Relaxed structures from a DFT study of (benzene)(1,3-cyclohexadiene)ruthenium adsorbed on diamond(100)-(2×1), with one H on each dimer atom

They can include metastable forms and reference structures, such as a clean host or a free molecule. Learned potentials proposed many of the starting structures, and made any amorphous part.

A slab (C140H46Ru), relaxed in r2SCAN+rVV10 with the first 64 atoms held:
187
Lattice="10.0616 0 0 0 10.0616 0 0 0 29" pbc="T T F"
H 0 0.053 5.001
H 2.515 0.054 5
H 5.031 0.055 5
H 7.546 0.054 5
H 0 2.539 5.028
H 2.516 2.54 5.028
H 5.031 2.541 5.029
H 7.546 2.54 5.028
H 0 5.085 5
H 2.516 5.085 5
H 5.031 5.085 5.001
H 7.546 5.085 5
H 0 7.57 5.028
H 2.517 7.57 5.029
H 5.031 7.57 5.028
H 7.545 7.57 5.029
C 0 0.473 6.012
C 2.515 0.473 6.011
C 5.031 0.474 6.012
C 7.546 0.473 6.011
C 0 2.096 6.029
C 2.515 2.097 6.029
C 5.031 2.097 6.03
C 7.546 2.097 6.029
C 0 5.504 6.012
C 2.515 5.504 6.012
C 5.031 5.504 6.012
C 7.546 5.504 6.012
C 0 7.127 6.03
C 2.516 7.127 6.03
C 5.031 7.127 6.029
C 7.546 7.127 6.03
C 1.258 0.11 6.818
C 3.773 0.11 6.818
C 6.288 0.11 6.818
C 8.804 0.11 6.818
C 1.258 2.446 6.843
C 3.773 2.446 6.844
C 6.289 2.446 6.844
C 8.804 2.446 6.843
C 1.258 5.141 6.818
C 3.773 5.141 6.819
C 6.288 5.141 6.819
C 8.804 5.141 6.818
C 1.258 7.477 6.843
C 3.774 7.477 6.843
C 6.288 7.477 6.843
C 8.804 7.477 6.843
C 1.258 3.808 7.638
C 3.773 3.808 7.638
C 6.289 3.808 7.638
C 8.804 3.808 7.638
C 1.258 8.839 7.638
C 3.773 8.839 7.638
C 6.288 8.839 7.638
C 8.804 8.839 7.638
C 1.258 1.258 7.823
C 3.773 1.258 7.823
C 6.288 1.258 7.823
C 8.804 1.258 7.823
C 1.258 6.289 7.823
C 3.773 6.289 7.824
C 6.288 6.289 7.824
C 8.804 6.289 7.823
C 0 3.809 8.563
C 2.515 3.809 8.564
C 5.031 3.809 8.563
C 7.546 3.809 8.563
C 0 8.839 8.563
C 2.515 8.839 8.563
C 5.031 8.839 8.563
C 7.546 8.839 8.563
C 0 1.261 8.675
C 2.515 1.261 8.675
C 5.031 1.261 8.675
C 7.546 1.261 8.675
C 0 6.292 8.675
C 2.515 6.292 8.675
C 5.031 6.292 8.675
C 7.546 6.292 8.675
C 0 2.556 9.456
C 2.516 2.556 9.457
C 5.031 2.556 9.456
C 7.546 2.556 9.456
C 0 7.587 9.456
C 2.516 7.587 9.457
C 5.031 7.586 9.457
C 7.546 7.586 9.457
C 0 0.008 9.568
C 2.516 0.008 9.569
C 5.031 0.008 9.569
C 7.546 0.008 9.568
C 0 5.039 9.569
C 2.515 5.039 9.569
C 5.031 5.039 9.569
C 7.546 5.039 9.569
C 1.258 2.558 10.308
C 3.774 2.558 10.308
C 6.289 2.558 10.308
C 8.804 2.558 10.307
C 1.258 7.589 10.308
C 3.774 7.589 10.308
C 6.288 7.589 10.308
C 8.804 7.589 10.308
C 1.258 0.009 10.494
C 3.773 0.009 10.494
C 6.289 0.009 10.494
C 8.804 0.009 10.493
C 1.258 5.04 10.495
C 3.773 5.04 10.495
C 6.289 5.04 10.495
C 8.804 5.04 10.494
C 1.258 1.371 11.29
C 3.773 1.372 11.288
C 6.288 1.371 11.289
C 8.804 1.371 11.287
C 1.258 3.707 11.313
C 3.773 3.707 11.313
C 6.288 3.707 11.313
C 8.804 3.707 11.313
C 1.258 6.402 11.289
C 3.773 6.402 11.289
C 6.288 6.402 11.29
C 8.804 6.402 11.289
C 1.259 8.738 11.313
C 3.774 8.738 11.312
C 6.288 8.738 11.313
C 8.804 8.738 11.311
C 2.517 1.722 12.102
C 5.031 1.721 12.102
C 7.547 1.722 12.101
C 10.06 1.72 12.102
C 0 3.343 12.119
C 2.516 3.344 12.12
C 5.031 3.344 12.12
C 7.546 3.344 12.119
C 0 6.753 12.102
C 2.516 6.753 12.102
C 5.031 6.753 12.103
C 7.546 6.753 12.103
C 0 8.376 12.118
C 2.517 8.374 12.119
C 5.031 8.376 12.12
C 7.546 8.375 12.117
H 2.522 1.288 13.105
H 5.029 1.279 13.105
H 7.55 1.282 13.104
H 10.053 1.277 13.102
H 0 3.764 13.131
H 2.515 3.76 13.133
H 5.03 3.763 13.132
H 7.547 3.762 13.132
H 0.002 6.31 13.105
H 2.516 6.312 13.105
H 5.031 6.312 13.106
H 7.546 6.312 13.106
H 2.523 8.79 13.13
H 5.029 8.795 13.132
H 7.544 8.796 13.128
H 10.06 8.799 13.127
H 1.285 10.028 14.359
H 9.043 7.952 14.963
H 7.597 9.973 15.082
H 0.459 2.207 15.161
H 3.69 0.337 15.288
C 1.537 0.264 15.373
H 3.026 8.809 15.616
C 1.006 1.524 15.803
C 2.902 9.871 15.848
C 8.863 8.427 15.921
C 8.046 9.576 15.984
Ru 0.011 10.029 16.863
H 0.05 7.026 17.033
C 9.483 7.904 17.09
C 7.895 0.2 17.215
C 1.13 1.746 17.204
H 7.309 1.11 17.261
C 3.041 0.054 17.356
H 3.895 0.711 17.57
H 0.678 2.605 17.689
C 1.767 0.67 17.904
H 3.238 9.178 17.88
C 9.276 8.566 18.324
C 8.478 9.732 18.395
H 1.71 0.709 18.991
H 9.778 8.207 19.214
H 8.366 0.191 19.337

A slab (C140H46Ru), relaxed in r2SCAN+rVV10 with the first 64 atoms held:
187
Lattice="10.0616 0 0 0 10.0616 0 0 0 29" pbc="T T F"
H 0 0.053 5.001
H 2.515 0.054 5
H 5.031 0.055 5
H 7.546 0.054 5
H 0 2.539 5.028
H 2.516 2.54 5.028
H 5.031 2.541 5.029
H 7.546 2.54 5.028
H 0 5.085 5
H 2.516 5.085 5
H 5.031 5.085 5.001
H 7.546 5.085 5
H 0 7.57 5.028
H 2.517 7.57 5.029
H 5.031 7.57 5.028
H 7.545 7.57 5.029
C 0 0.473 6.012
C 2.515 0.473 6.011
C 5.031 0.474 6.012
C 7.546 0.473 6.011
C 0 2.096 6.029
C 2.515 2.097 6.029
C 5.031 2.097 6.03
C 7.546 2.097 6.029
C 0 5.504 6.012
C 2.515 5.504 6.012
C 5.031 5.504 6.012
C 7.546 5.504 6.012
C 0 7.127 6.03
C 2.516 7.127 6.03
C 5.031 7.127 6.029
C 7.546 7.127 6.03
C 1.258 0.11 6.818
C 3.773 0.11 6.818
C 6.288 0.11 6.818
C 8.804 0.11 6.818
C 1.258 2.446 6.843
C 3.773 2.446 6.844
C 6.289 2.446 6.844
C 8.804 2.446 6.843
C 1.258 5.141 6.818
C 3.773 5.141 6.819
C 6.288 5.141 6.819
C 8.804 5.141 6.818
C 1.258 7.477 6.843
C 3.774 7.477 6.843
C 6.288 7.477 6.843
C 8.804 7.477 6.843
C 1.258 3.808 7.638
C 3.773 3.808 7.638
C 6.289 3.808 7.638
C 8.804 3.808 7.638
C 1.258 8.839 7.638
C 3.773 8.839 7.638
C 6.288 8.839 7.638
C 8.804 8.839 7.638
C 1.258 1.258 7.823
C 3.773 1.258 7.823
C 6.288 1.258 7.823
C 8.804 1.258 7.823
C 1.258 6.289 7.823
C 3.773 6.289 7.824
C 6.288 6.289 7.824
C 8.804 6.289 7.823
C 0 3.809 8.563
C 2.515 3.809 8.564
C 5.031 3.808 8.564
C 7.546 3.808 8.564
C 0 8.839 8.563
C 2.515 8.839 8.563
C 5.031 8.839 8.564
C 7.546 8.839 8.564
C 0 1.261 8.675
C 2.515 1.261 8.675
C 5.031 1.261 8.675
C 7.546 1.261 8.675
C 0 6.292 8.675
C 2.515 6.292 8.675
C 5.031 6.292 8.676
C 7.546 6.292 8.675
C 0 2.556 9.457
C 2.515 2.556 9.457
C 5.031 2.556 9.457
C 7.546 2.555 9.457
C 0 7.586 9.457
C 2.515 7.586 9.457
C 5.031 7.587 9.457
C 7.546 7.587 9.457
C 0 0.009 9.569
C 2.515 0.008 9.569
C 5.031 0.009 9.569
C 7.546 0.008 9.569
C 0 5.039 9.569
C 2.515 5.039 9.569
C 5.031 5.039 9.569
C 7.546 5.039 9.569
C 1.258 2.558 10.309
C 3.773 2.558 10.308
C 6.288 2.558 10.309
C 8.804 2.558 10.309
C 1.257 7.589 10.309
C 3.773 7.589 10.308
C 6.289 7.589 10.309
C 8.804 7.589 10.309
C 1.258 0.009 10.494
C 3.773 0.009 10.494
C 6.289 0.009 10.495
C 8.804 0.009 10.495
C 1.258 5.04 10.495
C 3.773 5.04 10.495
C 6.288 5.04 10.495
C 8.804 5.04 10.495
C 1.257 1.371 11.29
C 3.773 1.371 11.288
C 6.289 1.371 11.291
C 8.804 1.371 11.289
C 1.257 3.707 11.314
C 3.773 3.707 11.314
C 6.289 3.707 11.314
C 8.804 3.707 11.314
C 1.257 6.402 11.29
C 3.773 6.402 11.29
C 6.289 6.402 11.29
C 8.804 6.402 11.29
C 1.257 8.738 11.313
C 3.773 8.738 11.312
C 6.289 8.738 11.314
C 8.804 8.737 11.313
C 0 1.721 12.103
C 2.516 1.722 12.101
C 5.029 1.721 12.103
C 7.548 1.722 12.104
C 0 3.344 12.121
C 2.515 3.344 12.12
C 5.03 3.344 12.12
C 7.546 3.344 12.121
C 0 6.753 12.104
C 2.515 6.752 12.103
C 5.031 6.753 12.103
C 7.547 6.753 12.103
C 0 8.375 12.121
C 2.515 8.375 12.117
C 5.03 8.375 12.119
C 7.548 8.374 12.12
H 2.519 1.283 13.105
H 5.021 1.279 13.104
H 7.551 1.286 13.107
H 10.059 1.28 13.106
H -0.001 3.763 13.132
H 2.516 3.763 13.132
H 5.03 3.765 13.132
H 7.546 3.761 13.133
H 0 6.312 13.107
H 2.514 6.312 13.106
H 5.032 6.31 13.106
H 7.547 6.312 13.106
H 2.512 8.795 13.128
H 5.026 8.795 13.129
H 7.555 8.791 13.13
H 10.06 8.795 13.133
H 6.252 9.995 14.365
H 3.897 7.939 14.996
H 2.564 10.038 14.964
H 5.56 2.208 15.193
H 8.662 0.129 15.326
C 6.508 0.197 15.386
H 7.891 8.644 15.623
C 6.054 1.483 15.831
C 3.699 8.462 15.924
C 2.946 9.656 15.902
C 7.835 9.709 15.869
Ru 4.949 10.039 16.858
C 2.775 0.34 17.096
H 2.238 1.28 17.074
C 4.237 7.961 17.14
C 6.177 1.676 17.236
H 4.819 7.05 17.151
C 7.972 9.923 17.382
H 8.866 0.456 17.614
H 5.778 2.555 17.729
C 6.735 0.55 17.927
H 8.102 8.966 17.893
C 4.009 8.688 18.336
C 3.266 9.89 18.324
H 6.671 0.58 19.013
H 3.135 0.392 19.239
H 4.45 8.343 19.263
